Simulation summary

Formula	Space group	Theory	Result	measured
InNaPd₂	I4/mmm	r2SCAN, for the best-conducting or the mean polarisation	energy of the first plasmon for the polarisation of highest conductivity or averaged over polarisations 7.15 eV	-
PbS (lead sulfide)	Cmcm	HSE06	theoretical Eg 1.64 eV	PbS (phase not stated): band gap = 0.41 eV (direct, bulk)